DFT results

PBEsol predicts that the monoclinic Y3Sc7(010) surface in C2/m (4.7 Å thick film) has a surface energy of 1.12 J/m². HSE06 gives the tetragonal Co2ZnSi(110) surface in P4/mmm (15.2 Å thick film) (remark: doubtful: it includes the strain energy of another functional's geometry) a surface energy of 1.98 J/m². PBEsol gives the tetragonal ordered PbS0.5Se0.5(110) surface in I4_1/amd (6.4 Å thick film) a surface energy of 0.60 J/m². HSE12s gives the tetragonal Sc3Au2Cu(110) surface in P4/mmm (7.0 Å thick film) (remark: doubtful: it includes the strain energy of another functional's geometry) a surface energy of 1.31 J/m². MACE-MPA-0 (machine-learned potential) predicts that the monoclinic Cs2BeO2(010) surface in C2/m (5.9 Å thick film) has a surface energy of 0.11 J/m². HISS predicts that the monoclinic Hf3Se4(010) surface in C2/m (8.9 Å thick film) (remark: doubtful: it includes the strain energy of another functional's geometry) has a surface energy of 0.84 J/m². PET-MAD-S 1.6 (machine-learned potential) predicts that the orthorhombic Li3BrI2(010) surface in Imm2 (13.1 Å thick film) has a surface energy of 0.17 J/m². HSE06 gives the orthorhombic SrAuAg(110) surface in Pnma (6.0 Å thick film) (remark: doubtful: it includes the strain energy of another functional's geometry) a surface energy of 0.72 J/m². LDA gives the tetragonal AgAl3(101) surface in P4/nmm (11.3 Å thick film) (remark: doubtful: it includes the strain energy of another functional's geometry) a surface energy of 1.04 J/m². BEEF-vdW gives the (001) surface of Ta10W in C2/m (12.3 Å film) (remark: doubtful: it includes the strain energy of another functional's geometry) a surface energy of 2.93 J/m². WC predicts that the (010) surface of AgSn5 in Cmmm (7.3 Å film) (remark: doubtful: it includes the strain energy of another functional's geometry) has a surface energy of 0.40 J/m². r2SCAN+SOC gives the monoclinic LiCdInSe3(010) surface in Cm (8.4 Å thick film) (remark: doubtful: it includes the strain energy of another functional's geometry) a surface energy of 0.39 J/m². LDA predicts that the monoclinic HgZn2SSe2(010) surface in Cm (8.0 Å thick film) (remark: doubtful: it includes the strain energy of another functional's geometry) has a surface energy of 0.42 J/m². LDA gives the (010) surface of NiCuAl in Cmcm (11.7 Å film) (remark: doubtful: it includes the strain energy of another functional's geometry) a surface energy of 2.25 J/m². HSE06 predicts that the orthorhombic Y2GaTe(001) surface in Cmcm (10.3 Å thick film) (remark: doubtful: it includes the strain energy of another functional's geometry) has a surface energy of 1.09 J/m². rev-vdW-DF2 predicts that the tetragonal Pd5Ag4Zn(110) surface in P4/mmm (6.0 Å thick film) (remark: doubtful: it includes the strain energy of another functional's geometry) has a surface energy of 1.49 J/m². SevenNet-l3i5 (machine-learned potential) predicts that the cubic TiCoNiZn(110) surface in F-43m (6.1 Å thick film) has a surface energy of 1.47 J/m². WC gives the monoclinic TiWSi4(001) surface in C2/m (14.1 Å thick film) (remark: doubtful: it includes the strain energy of another functional's geometry) a surface energy of 1.59 J/m². PBEsol gives the tetragonal RuCoNi(110) surface in I4mm (10.8 Å thick film) a surface energy of 2.96 J/m². HISS gives the (001) surface of RbBS3 in P21/c (5.6 Å film) (remark: doubtful: it includes the strain energy of another functional's geometry) a surface energy of 0.25 J/m². r²SCAN gives the tetragonal Zn2OS(110) surface in I-42d (8.7 Å thick film) a surface energy of 0.72 J/m². SOGGA gives the (100) surface of YTiIr2Al in I-4m2 (4.0 Å film) a surface energy of 1.89 J/m². OFR2 gives the orthorhombic CaIrInGa2Al(001) surface in Pmma (21.3 Å thick film) (remark: doubtful: it includes the strain energy of another functional's geometry) a surface energy of 1.09 J/m². r2SCAN+D4+SOC gives the orthorhombic Sr2Au2Al(100) surface in Fdd2 (5.4 Å thick film) (remark: doubtful: it includes the strain energy of another functional's geometry) a surface energy of 0.82 J/m². HSE06 gives the orthorhombic Pb4CdS5(001) surface in Immm (10.3 Å thick film) a surface energy of 0.64 J/m². HSE06 predicts that the monoclinic ordered Cd0.6Zn0.4S(100) surface in C2 (4.5 Å thick film) has a surface energy of 0.67 J/m². PBEsol predicts that the (110) surface of FeCo6Ni2 in Immm (9.3 Å film) has a surface energy of 3.01 J/m². r2SCAN+rVV10 gives the tetragonal SrNiGe3(100) surface in I4mm (8.7 Å thick film) a surface energy of 1.00 J/m². HSE06 gives the orthorhombic Ti3S(110) surface in Cmcm (9.4 Å thick film) (remark: doubtful: it includes the strain energy of another functional's geometry) a surface energy of 2.23 J/m². HISS+SOC predicts that the (11-20) surface of BaAg2Al in R-3m (11.4 Å film) (remark: doubtful: it includes the strain energy of another functional's geometry) has a surface energy of 0.78 J/m². r²SCAN predicts that the tetragonal Cu2ZnBr4(101) surface in I-42m (10.0 Å thick film) has a surface energy of 0.12 J/m². HSEsol predicts that the monoclinic Sr5AgO6(010) surface in C2/m (15.8 Å thick film) (remark: doubtful: it includes the strain energy of another functional's geometry) has a surface energy of 0.96 J/m².